First-principles data

Q: What does PET-OMAD-S (machine-learned potential) give for ordered Hg0.5Mg0.5Se (space group P63mc, No. 186)?
A: The volume is 27.5 Å³/atom.

Q: What does r²SCAN give for ordered AgIn0.5Ga0.5Se2 (space group P2221, No. 17) (2:2 superlattice)?
A: The mean electron mass is 0.08 m_e.

Q: What does PET-OMat-S (machine-learned potential) give for IrAgCo6 (space group P-3m1, No. 164) (2:2 superlattice)?
A: The energy of formation is 0.16 eV/atom.

Task: estimate the PBE result for ordered Sc0.5Ga0.5N (space group C2/m, No. 12) (remark: doubtful: it includes the strain energy of another functional's geometry).
Answer: energy of formation -0.91 eV/atom